Simulation summary

Al12V in Im-3, No. 204
functional: r²SCAN
rigidity modulus: 52.4 GPa
Young modulus: 132 GPa
Poisson's ratio ν: 0.26
crystallographic density D_x: 2.92 g/cm^3
modulus of hydrostatic compression: 90.2 GPa
elastic anisotropy (universal index): 0.00